Crystal  Symmetry  System  Theory  Remark  Result
CoNiCu3  -  film with its surfaces parallel to the (11-20) planes, thickness: approx. 7 Å  BLYP  -  magnetic moment 0.37 μ_B/atom
(110)-oriented Nb2Mo2CN3 surface  P2/m, No. 10  d_slab = 10.2 Å  HSEsol  doubtful: it includes the strain energy of another functional's geometry  E_surf 2.84 J m-2
CaAgRhH6  F-43m, No. 216  Na substitutional on Ca, 1 in every 8 substituted  r²SCAN  -  a-axis lattice constant 6.996 Å; average nearest-neighbor distance at the 12-coordinate dopant site 2.479 Å; ΔV/V (per-atom volumes) -0.650 %
NaLiCaMgBr6  R3, No. 146  -  PET-MAD-S 1.6 (machine-learned potential)  -  ΔE_f -2.00 eV atom⁻¹